compound & space group & case & method & percentage ratio of third-order to harmonic forces under classical thermal sampling & Γ_4ph as a percentage of Γ_total for heat-carrying phonons & 100 × κC/(κP + κC) \\
\hline
Al2Se3 & P3m1 & at 300 K & r2SCAN+rVV10 & 17 & 6 & 1 \\
BiTeSe & C2/m & 600 K & r2SCAN+rVV10 & 28 & 17 & 11 \\
RuIn3 & P4_2/mnm & 300 K & r²SCAN & 16 & 6 & 5 \\
B-type AlP3O9 & P21/c & at 300 K & r²SCAN & 12 & 22 & 16 \\
4H-aluminum nitride & - & 300 K & r²SCAN & 12 & 2 & 0.00 \\
Sc2VMoO6 & R3 & 300 K & r2SCAN+U & 14 & 3 & 2 \\
LaAl(BO3)2 & R-3 & 600 K & r²SCAN & 18 & 15 & 22 \\
rhombohedral Bi & R-3m & at 300 K & r2SCAN+rVV10 & 23 & 38 & 1 \\
ordered CdSn0.5Ge0.5As2 & I-4 & 600 K & r2SCAN+rVV10 & 26 & 28 & 4 \\
BaMg2Ga2N4 & Cm & at 600 K & r²SCAN & 23 & 8 & 8 \\
NaCaAsO4 & Pnma & 300 K & r²SCAN & 16 & 7 & 10 \\
MgSeO4 & Pnma & at 300 K & r²SCAN & 15 & 12 & 16 \\